DFT-r2SCAN predicts that Cs1 P3 Zn4 (P4/mmm, tetragonal) (+2.4% [001] uniaxial strain, lateral dimensions fixed) has a mean distance to the nearest neighbour of 2.593 Å, a shortest distance from Zn to its first shell of neighbours of 2.397 Å and a longest distance from Zn to its first shell of neighbours of 2.578 Å.
DFT-r2SCAN predicts that MoNi6Zn (P4/mmm) (on the lattice of MoPd6Zn) has a mean distance to the nearest neighbour of 2.648 Å and a mean distance from the Ni site to its 12 nearest neighbours of 2.751 Å.
HSE06+D3 predicts that Cl6 Cu2 Ge1 (R-3, rhombohedral) (at the lattice parameters of Cu2SnCl6) has a mean distance to the nearest neighbour of 2.273 Å and a mean distance from the Ge site to its 6 nearest neighbours of 2.323 Å.
DFT-PBEsol predicts that CdSnSeTe (R3m) (on the lattice of CdZnSeTe) (remark: doubtful: a control may not isolate what it is meant to, or may not be quite as described) has a mean distance to the nearest neighbour of 2.827 Å and a mean distance from the Sn site to its 4 nearest neighbours of 3.000 Å.